First-principles data

Within RPBE//r2SCAN+rVV10, the reaction Al* + 3 F* + HCl(g) → Al vacancy + AlF2Cl(g) + HF(g) at a top Al atom (originally bonded to 5 F) on amorphous AlF$_{3}$ (1.39 nm² cell) (remark: r2SCAN+rVV10 missed its lab check on which materials etch; one site of one small amorphous model) is found to have an energy of the overall reaction per atom removed of 2.62 eV.
Within RPBE//r2SCAN+rVV10, the reaction Al* + 3 HCl(g) + 2 CO(g) → Al vacancy holding 3 H + AlCl3(CO)2(g) at a top Al atom (originally bonded to 3 O) on clean a-Al$_{2}$O$_{3}$ (1.11 nm² cell) (remark: not checked against measurements; one patch of a glass that a learned potential made) is found to have an energy of the overall reaction per atom removed of -2.31 eV.
The reaction Hf* + 4 F* + CH3OH(g) → Hf vacancy + HfF3(OCH3)(g) + HF(g) at a top Hf atom (originally bonded to already come out onto the surface, 6.3 Å from its site, and has 6 F) on fluorinated ($\bar{1}$11)-oriented slab of monoclinic HfO$_{2}$ with 18.3 × 10¹⁴ fluorine atoms per cm² (in a rebuilt form of the surface, 1.31 nm² cell) was studied in ωB97M-V//r2SCAN+rVV10 (remark: r2SCAN+rVV10 missed its lab check on which materials etch; the surface has many rebuilt forms, and lower ones may exist; the surface is metastable, as it has a lower form), where its energy of the overall reaction per atom removed equals 3.28 eV.
Within RPBE//r2SCAN+rVV10, the reaction Mg* + 2 Cl* + CH3CN(g) → Mg vacancy + MgCl2(CH3CN)(g) at a top Mg atom (originally bonded to 5 Cl) on MgCl2(10-14) (1.56 nm² cell) (remark: not checked against measurements) is found to have an energy of the overall reaction per atom removed of 1.10 eV.
Within ωB97M-V//r2SCAN+rVV10, the reaction Ni* + 2 Cl* + NH3(g) → NiCl2(NH3)(g) at the added Ni atom (originally bonded to 4 Cl) on NiCl$_{2}$(10$\bar{1}$4) with a single NiCl$_{2}$ unit added (1.44 nm² cell) (remark: not checked against measurements) is found to have an energy of the overall reaction per atom removed of 0.19 eV.
The etch reaction 1/2 Ga2O3(s) + 3 CH3OH(g) → Ga(OCH3)3(g) + 1.5 H2O(g) of Ga$_{2}$O$_{3}$ in its bulk form (space group C2/m) was studied in r2SCAN+rVV10, where its energy of the overall reaction per atom removed equals 2.02 eV.
The reaction Zn* + 2 CH3SH(g) → Zn vacancy holding 2 H + Zn(SCH3)2(g) at a top Zn atom (originally bonded to 3 O) on unmodified (10$\bar{1}$0) surface of B4-type (wurtzite) ZnO (1.34 nm² cell) was studied in rev-vdW-DF2//r2SCAN+rVV10 (remark: r2SCAN+rVV10 missed its lab check on which materials etch), where its energy of the overall reaction per atom removed equals -0.41 eV.
Within ωB97M-V//r2SCAN+rVV10, the reaction Zr* + 4 F* + 2 SiCl4(g) → ZrF2Cl2(g) + 2 SiFCl3(g) at the added Zr atom (originally bonded to 6 F) on β-ZrF$_{4}$(100) + 1 ZrF$_{4}$ unit (1.54 nm² cell) (remark: r2SCAN+rVV10 missed its lab check on which materials etch) is found to have an energy of the overall reaction per atom removed of 1.44 eV.
The etch reaction Rh(s) + 2 HCl(g) + PMe3(g) → RhCl2(PMe3)(g) + H2(g) of bulk Rh (space group Fm-3m) was studied in RPBE//r2SCAN+rVV10 (remark: only r2SCAN+rVV10 has a lab check's verdict), where its energy of the overall reaction per atom removed equals 0.05 eV.
The etch reaction ZrF4(s) + CH3OH(g) → ZrF3(OCH3)(g) + HF(g) of bulk ZrF4 (space group C2/c) was studied in ωB97M-V//r2SCAN+rVV10 (remark: only r2SCAN+rVV10 has a lab check's verdict), where its energy of the overall reaction per atom removed equals 2.97 eV.
The etch reaction HfF4(s) + 2 Hacnac(g) → HfF2(acnac)2(g) + 2 HF(g) (acnac = 4-iminopent-2-en-2-olate) of HfF$_{4}$ in its bulk form (space group C2/c) was studied in r2SCAN+rVV10, where its energy of the overall reaction per atom removed equals 2.47 eV.
The etch reaction InF3(s) + 2 Hacac(g) → InF(acac)2(g) + 2 HF(g) of InF$_{3}$ in its bulk form (space group R-3c) was studied in r2SCAN+rVV10, where its energy of the overall reaction per atom removed equals 2.32 eV.
The reaction Co* + 2 Cl* + 2 CH4(g) → Co vacancy + Co(CH3)2(g) + 2 HCl(g) at a top Co atom (originally bonded to 5 Cl) on (10$\bar{1}$4) facet of CoCl$_{2}$ (1.49 nm² cell) was studied in HSE06-D3(BJ)//r2SCAN+rVV10 (remark: r2SCAN+rVV10 missed its lab check on which materials etch), where its energy of the overall reaction per atom removed equals 7.02 eV.
Within ωB97M-V//r2SCAN+rVV10, the reaction La* + 3 Cl* + 3 H2(g) → La vacancy + LaH3(g) + 3 HCl(g) at a top La atom (originally bonded to 8 Cl) on (10$\bar{1}$0) facet of LaCl$_{3}$ (1.96 nm² cell) (remark: r2SCAN+rVV10 missed its lab check on which materials etch) is found to have an energy of the overall reaction per atom removed of 12.66 eV.
The etch reaction GaF3(s) + PMe3(g) → GaF3(PMe3)(g) of GaF$_{3}$ in its bulk form (space group R-3c) was studied in r2SCAN+rVV10, where its energy of the overall reaction per atom removed equals 1.08 eV.
The reaction La* + 3 F* + 3 H(Me2amd)(g) → La vacancy + La(Me2amd)3(g) + 3 HF(g) (Me2amd = N,N'-dimethylacetamidinate) at a top La atom (originally bonded to 9 F) on (0001) facet of LaF$_{3}$ (1.33 nm² cell) was studied in r2SCAN+rVV10 (remark: this method missed its lab check on which materials etch), where its energy of the overall reaction per atom removed equals 8.10 eV.
Within ωB97M-V//r2SCAN+rVV10, the reaction Sc* + 3 F* + 2 Hacac(g) → Sc vacancy + ScF(acac)2(g) + 2 HF(g) at a top Sc atom (originally bonded to 5 F) on 5-fold site on the ScF$_{3}$(100) surface (1.62 nm² cell) (remark: r2SCAN+rVV10 missed its lab check on which materials etch; the vacancy's form may be peculiar to r2SCAN+rVV10) is found to have an energy of the overall reaction per atom removed of 4.13 eV.
The etch reaction Cu(s) + 2 HCl(g) + 2 PMe3(g) → CuCl2(PMe3)2(g) + H2(g) of bulk Cu (space group Fm-3m) was studied in RPBE//r2SCAN+rVV10 (remark: only r2SCAN+rVV10 has a lab check's verdict), where its energy of the overall reaction per atom removed equals -0.90 eV.
The reaction Zn* + 2 F* + 2 SiCl4(g) → Zn vacancy + ZnCl2(g) + 2 SiFCl3(g) at a top Zn atom (originally bonded to 5 F) on (110) facet of ZnF$_{2}$ (1.65 nm² cell) was studied in RPBE//r2SCAN+rVV10 (remark: r2SCAN+rVV10 missed its lab check on which materials etch), where its energy of the overall reaction per atom removed equals -0.32 eV.
Within HSE06-D3(BJ)//r2SCAN+rVV10, the reaction Zr* + 4 F* + 3 Zn(C2H5)2(g) → Zr vacancy + ZrF(C2H5)3(g) + 3 ZnF(C2H5)(g) at a top Zr atom (originally bonded to already come out onto the surface, 6.4 Å from its site, and has 6 F) on fluorinated ($\bar{1}$11)-oriented slab of monoclinic ZrO$_{2}$ with 18.0 × 10¹⁴ fluorine atoms per cm² (in a rebuilt form of the surface, 1.33 nm² cell) (remark: r2SCAN+rVV10 missed its lab check on which materials etch; the surface has many rebuilt forms, and lower ones may exist; the surface is metastable, as it has a lower form) is found to have an energy of the overall reaction per atom removed of 6.09 eV.
The reaction Ru* + 5 CO(g) → Ru(CO)5(g) at the added Ru atom (originally bonded to 3 Ru) on adatom on Ru(0001) (1.57 nm² cell) was studied in RPBE//r2SCAN+rVV10 (remark: not checked against measurements; its electronic state is in doubt), where its energy of the overall reaction per atom removed equals -4.77 eV.
Within RPBE//r2SCAN+rVV10, the reaction Ni* + 2 Hhfac(g) → Ni vacancy holding 2 H + Ni(hfac)2(g) at a top Ni atom (originally bonded to 5 O) on bare NiO(100) (1.38 nm² cell) (remark: r2SCAN+rVV10 missed its lab check on which materials etch; a structure isn't fully relaxed; another spin state is close in energy) is found to have an energy of the overall reaction per atom removed of -0.55 eV.
Within RPBE//r2SCAN+rVV10, the etch reaction ZnCl2(s) + TMEDA(g) → ZnCl2(TMEDA)(g) (TMEDA = tetramethylethylenediamine) of bulk ZnCl2 (space group Pna21) (remark: only r2SCAN+rVV10 has a lab check's verdict) is found to have an energy of the overall reaction per atom removed of -0.58 eV.
Within rev-vdW-DF2//r2SCAN+rVV10, the reaction Al* + 3 F* + 2 Sn(acac)2(g) → Al vacancy + AlF(acac)2(g) + 2 SnF(acac)(g) at a top Al atom (originally bonded to 4 F and 2 O) on amorphous AlOF (in a rebuilt form of the surface, 1.39 nm² cell) (remark: r2SCAN+rVV10 missed its lab check on which materials etch; one site of one small amorphous model) is found to have an energy of the overall reaction per atom removed of 3.28 eV.
Within HSE06-D3(BJ)//r2SCAN+rVV10, the reaction In* + 3 HCl(g) + pyridine(g) → In vacancy holding 3 H + InCl3(py)(g) (py = pyridine) at a top In atom (originally bonded to 5 O) on adsorbate-free In$_{2}$O$_{3}$(111) (bixbyite) (1.78 nm² cell) (remark: not checked against measurements; the last uptake includes an O atom's return to its site) is found to have an energy of the overall reaction per atom removed of -2.88 eV.
Within ωB97M-V//r2SCAN+rVV10, the etch reaction BaF2(s) + HI(g) → BaFI(g) + HF(g) of BaF$_{2}$ in its bulk form (space group Fm-3m) (remark: only r2SCAN+rVV10 has a lab check's verdict) is found to have an energy of the overall reaction per atom removed of 3.65 eV.
The reaction Zr* + 4 F* + NH3(g) → Zr vacancy + ZrF4(NH3)(g) at a top Zr atom (originally bonded to already come out onto the surface, 6.4 Å from its site, and has 6 F) on fluorinated ($\bar{1}$11)-oriented slab of monoclinic ZrO$_{2}$ with 18.0 × 10¹⁴ fluorine atoms per cm² (in a rebuilt form of the surface, 1.33 nm² cell) was studied in ωB97M-V//r2SCAN+rVV10 (remark: not checked against measurements; the surface has many rebuilt forms, and lower ones may exist; the surface is metastable, as it has a lower form), where its energy of the overall reaction per atom removed equals 1.49 eV.
The reaction Y* + 3 HCl(g) + PMe3(g) → Y vacancy holding 3 H + YCl3(PMe3)(g) at a top Y atom (originally bonded to 5 O) on adsorbate-free Y$_{2}$O$_{3}$(111) (bixbyite) (1.94 nm² cell) was studied in ωB97M-V//r2SCAN+rVV10 (remark: not checked against measurements), where its energy of the overall reaction per atom removed equals -1.50 eV.